First-principles data

When the reaction SiH3(g) + H* → SiH4(g) (abstraction by a radical) at a surface Si atom that is rebonded to a step on hydrogen-covered silicon (001)-2×1 surface containing rebonded SB steps (4.73 nm² surface cell) is calculated with HSE06-D3(BJ)//r2SCAN+rVV10 (remark: not checked against measurements), the reaction energy (from the separated reactants to the separated products) is -0.54 eV, the reaction energy (from the separated reactants to the adsorbed products, before desorption) is -0.89 eV and the desorption energy of the gaseous product is 0.35 eV.

We ran r2SCAN+rVV10 on the reaction O-Sb(OEt)2* → O-Sb(OH)(OEt)* + CH2=CH2 (alkene elimination; following O-H* + Sb(OEt)3 → O-Sb(OEt)2* + EtOH; the grafted Sb is bonded to one O of the surface) on α-cristobalite SiO2(101) with 4.9 single silanols per nm² (1.63 nm² cell) and found that its zero-point correction to the activation barrier is -0.19 eV and its zero-point correction to the reaction energy (to the separated products) is -0.16 eV.

We ran rev-vdW-DF2 on Cl adatom on Si-terminated NbSi<sub>2</sub>(10-12) at an Si precoverage of 13.7 nm⁻² (surface cell area 1.53 nm²) (remark: the surface itself rearranges; the layer has a lower arrangement that the search missed) and found that its net Bader charge on the adsorbate is -0.74 e, its work function change on adsorption is 0.23 eV and its highest harmonic wavenumber of the adsorbate is 321 cm-1.

We ran r2SCAN ΔSCF on Te-site P (PTe) in zinc blende CdTe (F-43m) (charge -1, atom: Te with 4 Cd at 2.83 to 2.90 Å, 4.6 Å from the defect) (remark: such values missed their lab check, which had only other elements) and found that its core-level Te 3d binding-energy shift (relative to the perfect crystal) is -0.31 eV, its initial-state part of the Te 3d shift (relative to the perfect crystal) is -0.30 eV and its final-state (screening) part of the Te 3d shift (relative to the perfect crystal) is -0.01 eV.